Calculated properties

Within GGA-PBEsol, SnCaSrGeSe₄ (P1) (remark: doubtful: it relaxed to a cell whose proportions differ from the given one's by over 8%) is found to have an average electron effective mass of 0.30 m₀.
TaBiSr₂O₆ (C2/m) was studied in SCAN, where its average electron effective mass equals 0.48 m₀.
Within HSE06 hybrid DFT, ZnMg₅S₄Te₂ (P3m1) is found to have an average electron effective mass of 0.26 m₀.
Within vdW-DF3-opt2, C₂CdN₂Se₂ (P2₁/c) is found to have an average electron effective mass of 0.84 m₀.